Calculations on F6 Mn2 Pb1 in P-31m with r2SCAN meta-GGA yield an E_form of -2.79 eV per atom.
Calculations on Al3 Mo1 Ru4 in Cmmm (Cmmm ordering, 42% unlike pairs) with GGA-PBEsol (remark: doubtful: it relaxed to a cell whose proportions differ from the given one's by over 8%) yield an E_form of -0.55 eV per atom.
Calculations on Au1 La4 Pt3 in Pmm2 with BEEF-vdW yield an E_form of -1.10 eV per atom.
With GGA-PBEsol, we obtain for Ag3 La3 Sb4 in I-43d an E_form of -0.82 eV per atom.
With GGA-PBEsol, we obtain for Mg1 S1 Sn1 Te1 in Amm2 an E_form of -0.62 eV per atom.
With DFT-LDA, we obtain for NbOF2 in P4/mmm an E_form of -3.07 eV per atom.
Calculations on Co2 Ge1 in Pnma (magnetic ordering: ferromagnetic) with r2SCAN meta-GGA (remark: doubtful) yield an E_form of -0.01 eV per atom.
Calculations on Ga2 Hf4 S1 in C2/m with r2SCAN meta-GGA yield an E_form of -0.81 eV per atom.